According to r2SCAN meta-GGA, MgFeIr4Ga2 (space group P4/mmm) has a mean Mg Bader volume of 4.6 Å^3, a mean Fe Bader volume of 9.1 Å^3, a mean Ir Bader volume of 19.2 Å^3 and a mean Ga Bader volume of 10.1 Å^3.